{"formula": "MnFeSi2", "sg": "P21", "case": "(11-1) surface", "xc": "r2SCAN", "surface energy γ [J/m2]": 2.02}
{"formula": "hexagonal Fe3 O7 Yb2 (10-12) surface", "sg": "P6_3/mmc", "xc": "r2SCAN", "surface energy γ [J/m2]": 1.05}
{"formula": "hexagonal Hf5 Si3 (0001) surface", "sg": "P6_3/mcm", "xc": "r2SCAN", "surface energy γ [J/m2]": 2.05}
{"formula": "trigonal Bi4 Sn1 Te7 (10-11) surface", "sg": "P-3m1", "xc": "r2SCAN+rVV10", "surface energy γ [J/m2]": 0.48}
{"formula": "orthorhombic Cd3 Mg2 S4 Te1 (010) surface", "sg": "Cmc2_1", "xc": "r2SCAN", "surface energy γ [J/m2]": 0.44}
{"formula": "rhombohedral Sc2 Se1 Te1 (01-15) surface", "sg": "R3m", "xc": "r2SCAN", "surface energy γ [J/m2]": 0.61}
{"formula": "cubic Tc2 W1 Zr1 (211) surface", "sg": "Fm-3m", "xc": "r2SCAN", "surface energy γ [J/m2]": 3.01}
{"formula": "cubic Br8 Mg1 Rb6 (210) surface", "sg": "Fm-3m", "xc": "r2SCAN", "surface energy γ [J/m2]": 0.16}